Compound & Space group & Theory & Result \\
\hline
C$_{24}$H$_{16}$FeN$_{10}$Se$_2$ & #2 & r2SCAN+rVV10 & nearest neighbours (C–H) 1.08 Å; nearest neighbours (C–N) 1.17 Å; nearest neighbours (N–N) 1.31 Å; nearest neighbours (C–Se) 1.78 Å; nearest neighbours (Fe–N) 1.91 Å \\
spinel ZnRh$_2$O$_4$ & - & r²SCAN & nearest neighbours (Zn–O) 1.99 Å; nearest neighbours (Rh–O) 2.05 Å \\
Cs$_2$Cu$_2$TiS$_4$ & #132 & r2SCAN+rVV10 & nearest neighbours (Ti–S) 2.27 Å; nearest neighbours (Cu–S) 2.35 Å; nearest neighbours (Cs–S) 3.56 Å \\
Sn$_2$I$_3$Br & #164 & r2SCAN+rVV10 & nearest neighbours (Sn–Br) 3.01 Å; nearest neighbours (Sn–I) 3.18 Å \\
K$_2$CrO$_3$(SO$_4$) & #14 & r²SCAN & nearest neighbours (S–O) 1.45 Å; nearest neighbours (Cr–O) 1.59 Å; nearest neighbours (K–O) 2.73 Å \\
Sr$_5$GeSb$_2$ & #62 & r2SCAN+rVV10 & nearest neighbours (Sr–Ge) 3.07 Å; nearest neighbours (Sr–Sb) 3.41 Å \\
VWMo$_{14}$ & #65 & r²SCAN & nearest neighbours (V–Mo) 2.70 Å; nearest neighbours (Mo–Mo) 2.71 Å; nearest neighbours (W–Mo) 2.72 Å \\
YSc$_3$ & #187 & r²SCAN & nearest neighbours (Sc–Sc) 3.27 Å; nearest neighbours (Y–Y) 3.38 Å \\
Y$_2$AgC & #166 & r²SCAN & nearest neighbours (Y–C) 2.50 Å; nearest neighbours (Y–Ag) 3.14 Å \\
V2(PO4)(P2O7) & P-1 & r2SCAN+U & nearest neighbours (P–O) 1.50 Å; nearest neighbours (V–O) 1.78 Å \\
Sr2USe4 & Pbam & r2SCAN+rVV10 & nearest neighbours (U–Se) 2.78 Å; nearest neighbours (Sr–Se) 3.08 Å \\
NaLi$_2$HfF$_8$ & #82 & r²SCAN & nearest neighbours (Li–F) 1.87 Å; nearest neighbours (Hf–F) 2.06 Å; nearest neighbours (Na–F) 2.32 Å \\
Np(BH$_4$)$_4$ & #137 & r2SCAN+rVV10 & nearest neighbours (B–H) 1.19 Å; nearest neighbours (Np–H) 2.25 Å \\
Ag$_2$HP$_3$O$_9$ & #2 & r²SCAN & nearest neighbours (H–O) 1.04 Å; nearest neighbours (P–O) 1.48 Å; nearest neighbours (Ag–O) 2.34 Å \\
SrCa2MgAg4 & R-3m & r²SCAN & nearest neighbours (Mg–Ag) 2.79 Å; nearest neighbours (Ca–Ag) 3.01 Å; nearest neighbours (Sr–Ag) 3.31 Å \\
BaLaPd$_2$Ga$_2$ & #164 & r²SCAN & nearest neighbours (Pd–Ga) 2.59 Å; nearest neighbours (La–Pd) 3.19 Å; nearest neighbours (Ba–Ga) 3.51 Å \\
TlAgNpBr$_6$ & #163 & r2SCAN+rVV10 & nearest neighbours (Np–Br) 2.77 Å; nearest neighbours (Ag–Br) 2.86 Å; nearest neighbours (Tl–Br) 3.22 Å \\
Ba2Ga5Ge3 & P-4m2 & r²SCAN & nearest neighbours (Ga–Ge) 2.61 Å; nearest neighbours (Ge–Ge) 2.66 Å; nearest neighbours (Ga–Ga) 2.69 Å; nearest neighbours (Ba–Ga) 3.46 Å \\
Zr$_2$Ag$_2$GeSiAs$_2$ & #115 & r²SCAN & nearest neighbours (Ag–Ag) 2.66 Å; nearest neighbours (Ge–Si) 2.66 Å; nearest neighbours (Zr–As) 2.81 Å \\
La$_2$B$_3$C$_2$ & #65 & r²SCAN & nearest neighbours (B–C) 1.44 Å; nearest neighbours (La–C) 2.71 Å \\
Y$_2$PtAg$_3$ & #25 & r²SCAN & nearest neighbours (Ag–Ag) 2.66 Å; nearest neighbours (Pt–Ag) 2.71 Å; nearest neighbours (Y–Pt) 2.95 Å; nearest neighbours (Y–Ag) 3.06 Å \\
RbKTe & #62 & r2SCAN+rVV10 & nearest neighbours (K–Te) 3.43 Å; nearest neighbours (Rb–Te) 3.72 Å \\
NaB$_3$S$_5$ & #1 & r²SCAN & nearest neighbours (B–S) 1.77 Å; nearest neighbours (Na–S) 2.92 Å \\
AgMnS2 & Cm & r²SCAN & nearest neighbours (Mn–S) 2.35 Å; nearest neighbours (Ag–S) 2.41 Å \\
BaRuN$_3$ & #63 & r²SCAN & nearest neighbours (N–N) 1.24 Å; nearest neighbours (Ru–N) 1.86 Å; nearest neighbours (Ba–N) 2.82 Å \\
PrSmO$_2$Cl$_2$ & #99 & r²SCAN & nearest neighbours (Sm–O) 2.31 Å; nearest neighbours (Pr–O) 2.36 Å; nearest neighbours (Pr–Cl) 3.08 Å; nearest neighbours (Sm–Cl) 3.10 Å \\
La$_2$Mg$_4$AgAu & #38 & r²SCAN & nearest neighbours (Mg–Au) 2.79 Å; nearest neighbours (Mg–Ag) 2.83 Å; nearest neighbours (La–Ag) 3.04 Å; nearest neighbours (La–Au) 3.06 Å \\
Rb$_2$(C$_6$HO$_4$Cl$_2$)$_2$(C$_6$H$_2$O$_4$Cl$_2$)·6H$_2$O & #2 & r2SCAN+rVV10 & nearest neighbours (H–O) 0.98 Å; nearest neighbours (C–O) 1.23 Å; nearest neighbours (C–C) 1.37 Å; nearest neighbours (C–Cl) 1.71 Å; nearest neighbours (Rb–O) 2.90 Å \\
Ca3LaRh & C2/m & r²SCAN & nearest neighbours (La–Rh) 2.46 Å; nearest neighbours (Ca–Rh) 2.86 Å \\
Zr$_6$Co$_7$Al$_{16}$ & #225 & r²SCAN & nearest neighbours (Co–Al) 2.45 Å; nearest neighbours (Zr–Al) 2.86 Å \\
La(SO$_4$)(OH) & #14 & r²SCAN & nearest neighbours (H–O) 0.97 Å; nearest neighbours (S–O) 1.46 Å; nearest neighbours (La–O) 2.44 Å \\
SrPdGeN & #129 & r²SCAN & nearest neighbours (Ge–N) 1.80 Å; nearest neighbours (Pd–Ge) 2.51 Å; nearest neighbours (Sr–N) 2.52 Å \\